Simulation summary

| Formula | Case | Method | ¹⁴N isotropic hyperfine coupling constant [MHz] | ¹⁴N anisotropic hyperfine constant b (A∥ = a + 2b) [MHz] | ¹⁴N quadrupole coupling constant e²qQ/h [MHz] | net unpaired spin inside the atomic Voronoi polyhedron [electrons] |
|---|---|---|---|---|---|---|
| beta-silicon nitride | C substituting for Si paired with C substituting for Si, charge +1, spin 1/2, about Cs symmetry, nucleus: N with 1 C at 1.46 Å and 1 Si at 1.79 Å, with the most spin | DD-PBE0 on HSE06 geometries | 34.1 | 40.0 | -5.52 | 0.804 |